DFT results

## TiCoBi (F-43m)
MS2 results
computed direct band gap: 1.714 eV

## Hf4Co (I4/m), under 6 GPa pressure
SevenNet-0 (machine-learned potential) results
lowest zone-center optical phonon frequency (negative if imaginary): 37.01 cm⁻¹

## MnO (Cmc21)
DFT-PBEsol results
highest Γ-point phonon frequency of the simulation cell: 495.6 cm⁻¹
maximum site-projected spin moment: 3.713 μ_B
measured: MnO (Fm-3m): ordered moment = 5 μB (for Mn, neutron diffraction)

## AlGa3N2Sb2 (P3m1)
hybrid DFT (HSE06) results
formation enthalpy: -0.04 eV/atom

## GeSi2 (I41/amd), -2% uniaxial strain along [100]
DFT-PBEsol results
remark: doubtful: two programs disagree under PBEsol
c-axis κ_lat at 300 K: 44.12 W/m·K

## AgAuZnCl4 (I-4)
HSEsol results
computed band gap: 2.85 eV

## Pd2LiSn (Fm-3m)
PBEsol+DMFT results
largest paramagnetic-state d-shell local moment at long times: 0.004 μ_B
maximum instantaneous local moment of a d shell: 0.631 μ_B
ratio of the quasiparticle effective mass to the band mass: 1.014

## Ba2GeO4 (I4/mmm)
rigid-ion Morse (force field) results
lowest zone-center optical phonon frequency (negative if imaginary): 101.9 cm⁻¹

## Ba3ZnO (Pm-3m)
hybrid DFT (HSE06) results
formation enthalpy: -1.02 eV/atom

## Ca4CdCuO6 (C2/m)
AM05+U results
net spin moment: 0.08 μ_B/atom

## barium metatantalate (BaTa2O6) (P-31m), (0001)-plane biaxial strain: +1.6%
BLYP results
mean atomic volume: 16.5 Å³ per atom

## Sr4H5F3 (P-43m)
PET-OMAD-S (machine-learned potential) results
bulk modulus K: 48 GPa

## In4Ga2P3As3 (P3m1), at 3 GPa
r2SCAN50 results
computed direct band gap: 3.260 eV

## Zn4S3Se (Pmn21)
DFT (r2SCAN) results
lowest zone-center optical phonon frequency (negative if imaginary): 63.29 cm⁻¹

## L10 MnPd (P4/mmm), -2.25% uniaxial strain along [110]
PBEsol+DMFT results
computed band gap: 0.00 eV

## LiTiRhSi (F-43m)
mTASK results
CBM effective mass: 0.68 mₑ